Computed values

AuAgCd6 [R-3m] by DFT (PBE) (remark: doubtful) → density of states within about 0.2 eV of the Fermi level 0.288 states/eV per atom
trigonal GaAl2Sb3 [No. 156], (10-10) in-plane biaxial strain of +1.6% by DFT (PBEsol) → energy relative to the unstrained cell 4.725 meV/atom, mean in-plane stress, positive in tension 1.629 GPa
tetragonal Al5N3As2 [No. 119] by DFT (PBEsol) → density of states within about 0.2 eV of the Fermi level 0.208 states/eV per atom
tetragonal NaScHf2O6 [No. 121], at 16 GPa by DFT (PBE) → calculated band gap 3.3 eV
orthorhombic SnPtS4 [No. 74], [100], [010] shear strain component = +1.5% by PET-OMAD-S (machine-learned potential) → energy relative to the unstrained cell 0.321 meV/atom, shear stress 0.313 GPa
Cd3MgS3Se [R3m] by DFT (PBEsol) → electron effective mass 0.14 electron masses
trigonal WVS2Se2 [No. 156], (0001) in-plane biaxial strain of +1% by PBE+D3(BJ) → density of states within about 0.2 eV of the Fermi level 0.248 states/eV per atom, spin polarisation near the Fermi level -51.25 %, largest spin moment on one atom 0.750 μB, energy relative to the unstrained cell 2.567 meV/atom, mean in-plane stress, positive in tension 2.314 GPa
Cu3Sn [Pmmn], at 6 GPa by DFT (LDA) → density of states within about 0.2 eV of the Fermi level 0.269 states/eV per atom
YScAlN3 [Imm2] by PW91 (remark: doubtful) → electron effective mass 0.30 electron masses
InBNAs [R3m] by DFT (PBEsol) → lowest optical phonon at the zone centre (negative if imaginary) 103.9 cm⁻¹
monoclinic nickel tungstate [No. 13], ISPIN = 1 by vdW-DF → energy relative to the ferromagnetic start 671.5 meV per Ni atom
rhombohedral Sc4InN5 [No. 166], +1.6% equibiaxial strain in (0001), other strain components zero by DFT (PBE) → mean in-plane stress, positive in tension 7.306 GPa
Ru [Fm-3m] by DFT (LDA) → density of states within about 0.4 eV of the Fermi level 1.019 states/eV per atom
4H-silicon carbide, at 4 GPa by DFT (PBEsol) → calculated band gap 2.1 eV; vs experiment: SiC (4H, P63mc) at ambient pressure: band gap 3.3 eV (indirect)
rhombohedral Sn5GeSi4 [No. 160] by DFT (PBEsol) → lowest optical phonon at the zone centre (negative if imaginary) 27.06 cm⁻¹
rhombohedral In2GaAlS6 [No. 146] by MACE-MPA-0 (machine-learned potential) → lowest optical phonon at the zone centre (negative if imaginary) 67.85 cm⁻¹